Calculated properties

formula  space group  case  method  remark  defect formation enthalpy ΔHf [eV]
LaPd2GaGe  P4/nmm  neutral missing Pd atom (VPd) (5-fold site), relative to the pure elements, supercell of 30 atoms  optB88-vdW  doubtful: it includes the strain energy of another functional's geometry  1.6
La5IrGa2  Pbam  neutral missing La atom (VLa) (next to 1 Ir), relative to the pure elements, supercell of 32 atoms  PET-MAD-S 1.6 (machine-learned potential)  -  2.8
TiSnS4  P3m1  neutral S antisite on the Sn site (SSn) (site 2 of 2), relative to the pure elements, supercell of 36 atoms  PET-OMat-S+D3(BJ) (machine-learned potential)  -  2.4
Ag2RhBr6  P-31m  neutral interstitial O atom (O_i), relative to the pure elements, supercell of 27 atoms  rVV10  -  0.4
Ga3Al4P4As3  R3m  neutral missing Ga atom (VGa) (site 3 of 3), relative to the pure elements, supercell of 42 atoms  MACE-MPA-0 (machine-learned potential)  -  2.8
InGaP2  Cm  neutral native In interstitial (In_i), relative to the pure elements, supercell of 32 atoms  MS-PBEl  doubtful: it includes the strain energy of another functional's geometry  4.2
MgRu6As4  P-6m2  neutral missing Ru atom (VRu) (11-fold site), relative to the pure elements, supercell of 33 atoms  r2SCAN meta-GGA  -  0.8
Zr5S8  C2/m  neutral Zr vacancy (site 2 of 3), 26-atom cell, Zr-rich  r2SCAN meta-GGA  -  3.8
Rb2Pt3S4  Fmmm  neutral missing Pt atom (VPt) (site 2 of 2), relative to the pure elements, supercell of 36 atoms  MACE-MPA-0 (machine-learned potential)  doubtful: it relaxed to a cell whose proportions differ from the given one's by over 8%  1.1
In6AlP6As  R3m  neutral missing P atom (VP) (site 2 of 6), relative to the pure elements, supercell of 42 atoms  DFT (PBEsol)  doubtful: it relaxed to a cell whose proportions differ from the given one's by over 8%  2.3
In3GaAl4P8  Pm  neutral P vacancy (site 3 of 8), 32-atom cell, from the pure elements  DFT-LDA  doubtful: it includes the strain energy of another functional's geometry  3.2
La2NiZnO6  C2/m  neutral missing Ni atom (VNi), relative to the pure elements, supercell of 40 atoms  r²SCAN+rVV10  doubtful: it includes the strain energy of another functional's geometry  7.6
Ce4Rh12Si  Im-3m  neutral Si-on-Rh antisite (12-fold site), 34-atom cell, from the pure elements  HSE06 hybrid DFT  doubtful: it includes the strain energy of another functional's geometry  -1.3
Zn6S5Te  C2  neutral missing Zn atom (VZn) (site 2 of 3), relative to the pure elements, supercell of 36 atoms  r2SCAN meta-GGA  -  4.1
TaRhNi4  F-43m  neutral missing Rh atom (VRh), relative to the pure elements, supercell of 24 atoms  DFT (PBEsol)  -  2.7
Sr2Cu4GaSn3  P-4m2  neutral missing Sn atom (VSn) (4-fold site), relative to the pure elements, supercell of 30 atoms  HSE06 hybrid DFT  doubtful: it includes the strain energy of another functional's geometry  1.4
angelellite (Fe4As2O11)  -  neutral missing O atom (VO) (site 2 of 6), relative to the pure elements, supercell of 34 atoms  r²SCAN+rVV10  not the ground state; doubtful: it includes the strain energy of another functional's geometry  2.6
Ti7CN6  C2/m  neutral missing Ti atom (VTi) (site 1 of 4), relative to the pure elements, supercell of 42 atoms  r2SCAN meta-GGA  -  4.3
TaWMoSi6  I4mm  neutral Si vacancy (next to 1 Mo, 5 Si and 4 W), 36-atom cell, from the pure elements  r2SCAN meta-GGA  doubtful  2.9
SrAu11Cu  P-1  neutral Cu-on-Au antisite (next to 8 Au and 2 Cu), 26-atom cell, from the pure elements  r2SCAN meta-GGA  -  0.0
Al5P4As  Cm  neutral Al vacancy (site 1 of 5), 50-atom cell, from the pure elements  DFT (PBEsol)  -  4.5
V2Pt3  I4/mmm  neutral interstitial B atom (B_i), 25-atom host supercell, Pt-rich regime  r²SCAN+SOC  doubtful: it includes the strain energy of another functional's geometry  1.0
BaTi4S8  R-3m  neutral Ba interstitial, 26-atom cell, from the pure elements  r2SCAN meta-GGA  -  -2.6
W2SSe3  Imm2  neutral Li interstitial, 24-atom cell, from the pure elements  HSE06 hybrid DFT  doubtful: it includes the strain energy of another functional's geometry  0.0
AuAl  P4/nmm  neutral interstitial C atom (C_i), 32-atom host supercell, Al-rich regime  r²SCAN+SOC  doubtful: it includes the strain energy of another functional's geometry  2.5
Ge2Si9C  Cm  neutral Ge antisite on the Si site (GeSi) (site 1 of 5), relative to the pure elements, supercell of 48 atoms  DFT (PBEsol)  -  0.2
Ge7S2SeTe4  Cm  neutral S-on-Ge antisite (site 7 of 7), 42-atom cell, from the pure elements  PET-MAD-S 1.6 (machine-learned potential)  -  0.8
Mg2WRh3  P4/mmm  neutral interstitial O atom (O_i), relative to the pure elements, supercell of 24 atoms  r2SCAN meta-GGA  -  -2.2
Ti2Mo2C3  R-3m  neutral missing Mo atom (VMo), relative to the pure elements, supercell of 28 atoms  PET-OMAD-S (machine-learned potential)  -  4.3
CoPtSe4  -  neutral missing Co atom (VCo) in a sheet, relative to the pure elements, supercell of 36 atoms  SevenNet-0 (machine-learned potential)  -  1.6
Sc2SbTe  R-3m  neutral Sc vacancy, 28-atom cell, from the pure elements  r2SCAN meta-GGA  -  1.3
InTe  C2/m  neutral Te vacancy (site 2 of 3), 36-atom cell, In-rich  r²SCAN+D3(BJ)  -  1.4